| Formula | Space group | Case | Method | Remark | Result |
|---|---|---|---|---|---|
| CaLa2RuO6 | P21/c | Ag substituting for Ca, 1 in 4 | r²SCAN | - | net μ_spin per cell 9 μB; largest local spin magnetic moment μ_spin 1.496 μB |
| orthorhombic nickel aluminate | Imma, #74 | neutral vacancy on the aluminum sublattice (VAl) (6-fold site), 28 atoms/cell | GGA-PBEsol | - | net μ_spin per cell 5 μB; largest local spin magnetic moment μ_spin 0.944 μB |
| tetragonal LiTl4F5 | I4/m, #87 | sulfur-on-fluorine substitution (SF) (2-fold site), on 1 of 15 sublattice sites | r²SCAN | - | net μ_spin per cell 1 μB; largest local spin magnetic moment μ_spin 0.307 μB |
| LiNbO3-type MgTiO3 | R3c | W substituting for Ti, 1 in 8 | LDA+U | - | net μ_spin per cell 2 μB; largest local spin magnetic moment μ_spin 1.053 μB |
| MgV4O10 | P-1 | W substituting for V (4-fold site), 1 in 8 | HLE16 | - | net μ_spin per cell 5.001 μB; largest local spin magnetic moment μ_spin 1.803 μB |
| rhombohedral Ba2LaTaO6 | R-3, #148 | scandium-on-barium substitution (ScBa), on 1 of 8 sublattice sites | mTASK | - | net μ_spin per cell 1 μB; largest local spin magnetic moment μ_spin 0.509 μB |
| rhombohedral Cs4HgP2 | R-3m, #166 | neutral antisite phosphorus on the mercury sublattice (PHg), 28 atoms/cell | r²SCAN | - | net μ_spin per cell 1 μB; largest local spin magnetic moment μ_spin 0.180 μB |
| wurtz-stannite MgCu2SiS4 | - | tungsten-on-copper substitution (WCu), on 1 of 8 sublattice sites | r²SCAN | - | net μ_spin per cell 1 μB; largest local spin magnetic moment μ_spin 0.496 μB |
| AlPSiS | - | neutral S-on-P antisite in a sheet, 48-atom cell | r²SCAN | doubtful: the cell's symmetry or starting geometry may have kept it from a lower structure | net μ_spin per cell 0.500 μB; largest local spin magnetic moment μ_spin 0.034 μB |
| paramontroseite vanadium dioxide | Pnma, #62 | zirconium-on-vanadium substitution (Zr_V), on 1 of 8 sublattice sites | HSE06 | - | net μ_spin per cell 7 μB |
| tetragonal Y2MnS4 | I4_1/amd, #141 | indium-on-yttrium substitution (InY), on 1 of 8 sublattice sites | LDA | - | net μ_spin per cell 20 μB; largest local spin magnetic moment μ_spin 4.667 μB |
| trigonal Rb2Sb2Al2O7 | P-3m1, #164 | hydrogen-on-oxygen substitution (HO) (5-fold site), on 1 of 14 sublattice sites | TASK | - | net μ_spin per cell 1.003 μB; largest local spin magnetic moment μ_spin 0.343 μB |
| CoI3 | C2/m | neutral Co vacancy, 32-atom cell | BEEF-vdW | doubtful | net μ_spin per cell 0.087 μB; largest local spin magnetic moment μ_spin 0.069 μB |
| rhombohedral Sc3AlO6 | R-3, #148 | phosphorus-on-oxygen substitution (PO) (site 2 of 2), on 1 of 24 sublattice sites | r2SCAN+rVV10 | - | net μ_spin per cell 1 μB; largest local spin magnetic moment μ_spin 0.452 μB |
| β-lutetium pyrosilicate | - | indium-on-silicon substitution (InSi), on 1 of 8 sublattice sites | GGA-PBEsol | - | net μ_spin per cell 1 μB; largest local spin magnetic moment μ_spin 0.230 μB |
| H6AlO4I | C2/c | Se substituting for I, 1 in 4 | GGA-PBEsol | - | net μ_spin per cell 1 μB; largest local spin magnetic moment μ_spin 0.498 μB |
| monoclinic Y2ScIn3Se6 | C2/m, #12 | gadolinium-on-yttrium substitution (GdY), on 1 of 6 sublattice sites | r²SCAN | - | net μ_spin per cell 7 μB; largest local spin magnetic moment μ_spin 7.018 μB |
| rhombohedral Te4O9 | R-3, #148 | zirconium-on-tellurium substitution (ZrTe) (6-fold site), on 1 of 8 sublattice sites | LDA | doubtful: the moment doesn't fit the electron count, so bands are partly filled on this k-mesh | net μ_spin per cell 1.407 μB; largest local spin magnetic moment μ_spin 0.067 μB |
| rhombohedral LiLa2FeO6 | R-3, #148 | ruthenium-on-iron substitution (RuFe), on 1 of 4 sublattice sites | vdW-DF-cx | not the ground state | net μ_spin per cell 11.96 μB; largest local spin magnetic moment μ_spin 2.269 μB |
| BaCoS2O8 | C2/m | neutral O vacancy (site 3 of 3), 36-atom cell | r²SCAN | - | net μ_spin per cell 9 μB; largest local spin magnetic moment μ_spin 2.664 μB |
| tetragonal LuSi2NbO8 | I-4, #82 | antimony-on-silicon substitution (SbSi) (site 2 of 2), on 1 of 8 sublattice sites | r²SCAN | - | net μ_spin per cell 1 μB; largest local spin magnetic moment μ_spin 0.156 μB |
| Sr4RuFe3O12 | P4/mmm | neutral Fe vacancy (site 1 of 3), 40-atom cell | HSE03 | - | net μ_spin per cell 24 μB; largest local spin magnetic moment μ_spin 3.308 μB |
| NbPt2 | Immm | Cr substituting for Nb, 1 in 9 | r²SCAN | doubtful | net μ_spin per cell 1.951 μB |
| M-YTaO4 | C2/c | C substituting for O (3-fold site), 6.25% C | GGA-PBEsol | - | net μ_spin per cell 2 μB; largest local spin magnetic moment μ_spin 0.948 μB |